Calculated properties

DFT (r2SCAN) gives CeRh3 [Pm-3m] a calculated Eg of 0.00 eV. Experimentally, it has a band gap of 0 eV (a metal, no gap).
hybrid DFT (HSE06) gives TiSn9O20 [C2/m] a calculated Eg of 3.25 eV.
DFT (r2SCAN) predicts that La23CoAl72 [P-6m2] (nonmagnetic calculation) has a calculated Eg of 0.00 eV.
DFT (LDA) gives TaNb4Se2S2 [C2/m] a calculated Eg of 0.00 eV.
hybrid DFT (HSE06) predicts that Ba3Zn5In2O11 [F-43m] has a calculated Eg of 3.40 eV.
G0W0 with spin-orbit coupling gives Ce2Y2O7 [Fd-3m] a calculated Eg of 3.08 eV.
hybrid DFT (HSE06) predicts that LaNbN2 [R-3m] has a calculated Eg of 0.00 eV.
HSEsol gives Ca7Sc16RhSe32 [P-1] a calculated Eg of 0.94 eV.
hybrid DFT (HSE06) predicts that Sc2TeO6 [P42/mnm] has a calculated Eg of 4.35 eV.
hybrid DFT (HSE06) predicts that SrAg2SiS4 [I222] has a calculated Eg of 1.69 eV. In experiments on SrAg2SiS4 (tetragonal, I-42m), the band gap is 2.08 eV.
hybrid DFT (HSE06) predicts that monoclinic Na3YCl6 has a calculated Eg of 6.67 eV.
G0W0 with spin-orbit coupling predicts that CaFe2O4-type BaLa2O4 has a calculated Eg of 4.99 eV.